First-principles data

| crystal | symmetry | system | theory | remark | b(⁶¹Ni) (A∥ = a$_{iso}$ + 2b) [MHz] |
|---|---|---|---|---|---|
| MgO | Fm-3m | Ni$_{Mg}$ center, charge -1, spin 1/2, about D2h symmetry, nucleus: Ni with 6 O at 2.15 to 2.26 Å, part of the defect and with the most spin | DD-PBE0 on HSE06 geometries | transition-metal guests' couplings missed their lab check; the orbital term is left out, and may be large | -94.6 |